Simulation summary

an O vacancy with added H near the interface of amorphous HfO2 on amorphous InGa3Zn2O8, 0.2 Å into the amorphous HfO2 from interface 1 | HISS (remark: one site in one model; one charge is only metastable; the glass itself may hold the carrier; the passivant doesn't stay bonded at the defect; its depth differs with its charge; the same calculation in HSE06 missed its lab check) | (+3/+1) charge transition level above the VBM of amorphous InGa3Zn2O8 4.36 eV